Simulation summary

Formula; Symmetry; System; Method; Remark; Surface energy [J/m2]
Al2GeO4F2; Pnma; (100) surface, ending in 2 O over O; r²SCAN; -; 1.84
LaPd4In2; I4/mmm, tetragonal; (101) surface plane, 2 Pd termination above In; r²SCAN; -; 1.08
CrNbSe5; P21/m, monoclinic; (100) surface plane, Se termination above Se and Se; r²SCAN+rVV10; -; 0.23
SrSbF5; Pbcm, orthorhombic; (011) surface plane, F termination above 2 F; r²SCAN; -; 0.42
rutile MnF2; -; (110) surface plane, F termination above Mn2F2; r²SCAN+U; -; 0.57
AgP15; P-1, triclinic; (1-10) surface plane, P termination above 2 P, 2 P, P and P; r²SCAN+rVV10; -; 0.24
KBiO2; C2/c, monoclinic; (11-1) surface plane, K termination above O; r²SCAN; -; 0.30
LaPtZn3; Cmcm, orthorhombic; (110) surface plane, Zn termination above La; r²SCAN; -; 1.03
rhombohedral BaBiO3; -; (0001) surface plane, half a layer of Bi termination above BaO3; r²SCAN; -; 0.67
Ba4ZrN4; P-1, triclinic; (001) surface plane, Ba termination above BaN2; r²SCAN; The ionisation energy lies outside the usual range, so it may be wrong; 0.68
Ba5Sn3; I4/mcm; (112) surface, ending in half a plane of Ba over Ba; r²SCAN; -; 0.45
Ce3Tl5; Cmcm, orthorhombic; (111) surface plane, Tl termination above Tl and Ce; r²SCAN; -; 0.80
Rb3BiSe3; P213, cubic; (100) surface plane, Se termination above Rb; r²SCAN+rVV10; -; 0.29
Tl2CS3; C2/c, monoclinic; (110) surface plane, Tl termination above S; r²SCAN+rVV10; -; 0.26
NdPtGa; Pnma, orthorhombic; (001) surface plane, Nd termination above Pt; r²SCAN; -; 1.47
La2TeF4; R-3m; (0001) surface, ending in F over F and La; r²SCAN; -; 0.68
V2Ru3Zn; P4/mmm, tetragonal; (101) surface plane, VRu termination above RuZn; r²SCAN; -; 2.90
tetragonal Sr2MgMoO6; -; (100) surface plane, O termination above O; r²SCAN; -; 1.19
LaPtGa; Pnma, orthorhombic; (101) surface plane, LaPt termination above La; r²SCAN; -; 0.91
SrMnO(BO3); Pnma, orthorhombic; (101) surface plane, O (out of SrO3) termination above B, SrO2 (out of SrO3) and Sr; r²SCAN+U; -; 1.04
TiIrGe; Pnma, orthorhombic; (100) surface plane, Ti termination above Ir; r²SCAN; -; 1.77
Fe(SO4)2; C2/m, monoclinic; (001) surface plane, O termination above S; r²SCAN+rVV10; The electron affinity lies outside the usual range, so it may be wrong; 0.15
Ba2NiIrIn4; Amm2, orthorhombic; (010) surface plane, Ba2NiIrIn4 termination above Ba2NiIrIn4; r²SCAN; -; 0.92
Y3Pd5; Cmcm, orthorhombic; (110) surface plane, half a layer of Pd termination above Y; r²SCAN; -; 1.30